{"compound": "Hf6RuSb2", "space_group": "P-62m", "method": "r²SCAN", "colour CIELAB (L*)": 77, "colour CIELAB (a*)": -1, "colour CIELAB (b*)": 3, "colour CIELAB (C*)": 3}